DFT results

According to transition-state theory on r2SCAN+rVV10, the reaction MoCl5 → MoCl4* + Cl* at a full inhibitor layer of 1-hexene (bound by BuCHCH2 → C6H11* + ½ H2; 3.4 per nm²), less one molecule per cell, on clean tungsten (110) surface (cell footprint 1.48 nm², gas pressure set to 10 Pa) (remark: not checked against measurements; an unconfirmed saddle; the inhibitors move aside, over an unknown barrier; the product can fall back, so it assumes a further step that takes 1 s; with estimated vibrations) has a log10 of the net rate per site in s⁻¹ at 250 °C, for this reaction in the absence of competing ones of 0.8, a log10 of the net rate per site in s⁻¹ at 400 °C, for this reaction in the absence of competing ones of 0.8 and a log10 of the net rate per site in s⁻¹ at 550 °C, for this reaction in the absence of competing ones of 0.8.

At the transition-state theory on ωB97M-V//r2SCAN+rVV10 level, the reaction GaCl3 → GaCl2* + Cl* on a-Al₂O₃ (7.2 OH/nm²) (cell footprint 1.11 nm², gas pressure set to 10 Pa) (remark: r2SCAN+rVV10 missed its lab check on sticking probabilities; a higher saddle may lie on the way; includes a surface proton's move; one patch of a glass that a learned potential made; other bonds change too; the product can fall back, so it assumes a further step that takes 1 s; the slab has a lower form) shows a log10 of the net rate per site in s⁻¹ at 150 °C, for this reaction in the absence of competing ones of -3.9, a log10 of the net rate per site in s⁻¹ at 250 °C, for this reaction in the absence of competing ones of -3.2, a log10 of the net rate per site in s⁻¹ at 350 °C, for this reaction in the absence of competing ones of -2.8 and a log10 of the net rate per site in s⁻¹ at 450 °C, for this reaction in the absence of competing ones of -2.5.

According to transition-state theory on optB88-vdW//r2SCAN+rVV10, the reaction O-H* + HfCp2Cl2 → O-Hf(C5H5)Cl2* + CpH (HfCp2Cl2 = dichlorobis(cyclopentadienyl)hafnium) at a full inhibitor layer of bis(dimethylamino)dimethylsilane (bound by SiMe2(NMe2)2 + H* → SiC4H12N* + C2H7N; 2.1 per nm²), less one molecule per cell, on amorphous SiO2 with 4.1 OH per nm² (1.45 nm² cell, gas at 10 Pa) (remark: not checked against measurements; one patch of a glass that a learned potential made; the reference layer relaxed to a lower form; the slab has a lower form; with estimated vibrations) has a log10 of the net rate per site in s⁻¹ at 150 °C, for this reaction in the absence of competing ones of -5.1, a log10 of the net rate per site in s⁻¹ at 250 °C, for this reaction in the absence of competing ones of -4.4 and a log10 of the net rate per site in s⁻¹ at 350 °C, for this reaction in the absence of competing ones of -3.9.

At the transition-state theory on r2SCAN+rVV10 level, the reaction MoO2(acac)2 → MoO2(acac)2* (between the inhibitors; MoO2(acac)2 = bis(acetylacetonato)dioxomolybdenum) at a full inhibitor layer of bis(dimethylamino)dimethylsilane (bound by SiMe2(NMe2)2 → SiC6H17N2* + ½ H2; 2.0 per nm²) on bare Mo(110) (1.54 nm² cell, gas at 10 Pa) (remark: not checked against measurements; from a constrained structure, not a true saddle; the adsorbed precursor is ionized, so this holds only at about one per cell; the inhibitors move aside, over an unknown barrier; the top may be a constrained point on the way into the layer; with estimated vibrations) shows a log10 of the net rate per site in s⁻¹ at 150 °C, for this reaction in the absence of competing ones of -3.1, a log10 of the net rate per site in s⁻¹ at 250 °C, for this reaction in the absence of competing ones of -3.0 and a log10 of the net rate per site in s⁻¹ at 350 °C, for this reaction in the absence of competing ones of -2.9.

At the transition-state theory on rev-vdW-DF2//r2SCAN+rVV10 level, the reaction O-H* + MoO2Cl2 → O-MoOCl2(OH)* on a-HfO₂ (6.7 OH/nm²) (cell footprint 1.19 nm², gas pressure set to 10 Pa) (remark: this method missed its lab check on sticking probabilities; a higher saddle may lie on the way; one patch of a glass that a learned potential made; the product can fall back, so it assumes a further step that takes 1 s; with estimated vibrations) shows a log10 of the net rate per site in s⁻¹ at 150 °C, for this reaction in the absence of competing ones of -2.2, a log10 of the net rate per site in s⁻¹ at 250 °C, for this reaction in the absence of competing ones of -2.4, a log10 of the net rate per site in s⁻¹ at 350 °C, for this reaction in the absence of competing ones of -4.1 and a log10 of the net rate per site in s⁻¹ at 450 °C, for this reaction in the absence of competing ones of -5.5.

At the transition-state theory on HSE06-D3(BJ)//r2SCAN+rVV10 level, the reaction N-H* + HfCpCl3 → N-Hf(C5H5)Cl2* + HCl (HfCpCl3 = trichloro(cyclopentadienyl)hafnium) on amorphous Si3N4 with 4.3 NH2 and 4.3 NH per nm² (1.16 nm² cell, gas at 10 Pa) (remark: r2SCAN+rVV10 missed its lab check on sticking probabilities; its edge-sharing tetrahedra may be unusually reactive; one patch of a glass that a learned potential made; the adsorbed by-product has given its proton to another atom; the slab has a lower form) shows a log10 of the net rate per site in s⁻¹ at 150 °C, for this reaction in the absence of competing ones of 3.1, a log10 of the net rate per site in s⁻¹ at 250 °C, for this reaction in the absence of competing ones of 4.0, a log10 of the net rate per site in s⁻¹ at 350 °C, for this reaction in the absence of competing ones of 3.3 and a log10 of the net rate per site in s⁻¹ at 450 °C, for this reaction in the absence of competing ones of 2.4.

According to transition-state theory on HSE06-D3(BJ)//r2SCAN+rVV10, the reaction BuSH → SBu* + H* (by S-H scission; BuSH = butanethiol) on amorphous InGaZnO4 with 6.9 OH per nm² (1.16 nm² cell, gas at 10 Pa) (remark: r2SCAN+rVV10 missed its lab check on sticking probabilities; a lower path may exist; one patch of a glass that a learned potential made; the product can fall back, so it assumes a further step that takes 1 s; the slab has a lower form; with estimated vibrations) has a log10 of the net rate per site in s⁻¹ at 150 °C, for this reaction in the absence of competing ones of 3.4, a log10 of the net rate per site in s⁻¹ at 250 °C, for this reaction in the absence of competing ones of 2.5, a log10 of the net rate per site in s⁻¹ at 350 °C, for this reaction in the absence of competing ones of 0.5 and a log10 of the net rate per site in s⁻¹ at 450 °C, for this reaction in the absence of competing ones of -1.5.

According to transition-state theory on r2SCAN+rVV10, the reaction Hf(NMe2)4 → C8H23HfN4* + H* (by C-H scission; Hf(NMe2)4 = tetrakis(dimethylamido)hafnium) at a full inhibitor layer of diethyl sulfide (bound by Et2S → C4H9S* + ½ H2; 2.7 per nm²), less one molecule per cell, on clean copper (111) surface (cell footprint 1.48 nm², gas pressure set to 10 Pa) (remark: not checked against measurements; assumes that the H is carried off; with estimated vibrations) has a log10 of the net rate per site in s⁻¹ at 150 °C, for this reaction in the absence of competing ones of -6.9, a log10 of the net rate per site in s⁻¹ at 250 °C, for this reaction in the absence of competing ones of -6.6 and a log10 of the net rate per site in s⁻¹ at 350 °C, for this reaction in the absence of competing ones of -6.4.

According to transition-state theory on HSE06-D3(BJ)//r2SCAN+rVV10, the reaction Mo(cht)(CO)3 → Mo(cht)(CO)2* + CO (Mo(cht)(CO)3 = tricarbonyl(cycloheptatriene)molybdenum) on Cu₂O(100) model of the Cu native oxide, with 5.6 bridging OH sites per nm² (cell footprint 1.43 nm², gas pressure set to 10 Pa) (remark: r2SCAN+rVV10 missed its lab check on sticking probabilities) has a log10 of the net rate per site in s⁻¹ at 150 °C, for this reaction in the absence of competing ones of -8.6, a log10 of the net rate per site in s⁻¹ at 250 °C, for this reaction in the absence of competing ones of -7.3, a log10 of the net rate per site in s⁻¹ at 350 °C, for this reaction in the absence of competing ones of -6.4 and a log10 of the net rate per site in s⁻¹ at 450 °C, for this reaction in the absence of competing ones of -5.7.

According to transition-state theory on optB88-vdW//r2SCAN+rVV10, the reaction O-H* + HfCl4 → O-HfCl3* + HCl at a full inhibitor layer of ethanol (bound by EtOH + OH* → C2H5O* + H2O; 4.1 per nm²), less one molecule per cell, on a-TiO₂ (4.1 OH/nm²) (cell footprint 1.46 nm², gas pressure set to 10 Pa) (remark: not checked against measurements; from a constrained structure, not a true saddle; one patch of a glass that a learned potential made; the products lie above the transition state; with estimated vibrations) has a log10 of the net rate per site in s⁻¹ at 150 °C, for this reaction in the absence of competing ones of 0.3, a log10 of the net rate per site in s⁻¹ at 250 °C, for this reaction in the absence of competing ones of 3.2 and a log10 of the net rate per site in s⁻¹ at 350 °C, for this reaction in the absence of competing ones of 4.0.

At the transition-state theory on rev-vdW-DF2//r2SCAN+rVV10 level, the reaction Ru(EtCp)2 → C14H17Ru* + H* (by C-H scission; Ru(EtCp)2 = bis(ethylcyclopentadienyl)ruthenium) on native oxide of tungsten, modeled as amorphous WO₃ with 4.1 OH per nm² (cell footprint 1.46 nm², gas pressure set to 10 Pa) (remark: this method missed its lab check on sticking probabilities; a by-product's leaving isn't counted; a higher saddle may lie on the way; an unconfirmed saddle; an upper limit; one patch of a glass that a learned potential made; the product can fall back, so it assumes a further step that takes 1 s; with estimated vibrations) shows a log10 of the net rate per site in s⁻¹ at 150 °C, for this reaction in the absence of competing ones of -18.8, a log10 of the net rate per site in s⁻¹ at 250 °C, for this reaction in the absence of competing ones of -17.9, a log10 of the net rate per site in s⁻¹ at 350 °C, for this reaction in the absence of competing ones of -17.3 and a log10 of the net rate per site in s⁻¹ at 450 °C, for this reaction in the absence of competing ones of -16.9.

According to transition-state theory on optB88-vdW//r2SCAN+rVV10, the reaction [C4H10O3P]H* + Hf(OtBu)4 → [C4H10O3P]Hf(OtBu)3* + tBuOH (Hf(OtBu)4 = tetrakis(tert-butoxo)hafnium) at a full inhibitor layer of butylphosphonic acid (bound by BuPO3H2 → PC4H10O3* + ½ H2; 5.7 per nm²) on clean ruthenium (0001) surface (cell footprint 1.57 nm², gas pressure set to 10 Pa) (remark: not checked against measurements; from a constrained structure, not a true saddle; its electronic state is in doubt; the final products' energy is unknown; the reference layer relaxed to a lower form; with estimated vibrations) has a log10 of the net rate per site in s⁻¹ at 150 °C, for this reaction in the absence of competing ones of -49.8, a log10 of the net rate per site in s⁻¹ at 250 °C, for this reaction in the absence of competing ones of -41.3 and a log10 of the net rate per site in s⁻¹ at 350 °C, for this reaction in the absence of competing ones of -35.5.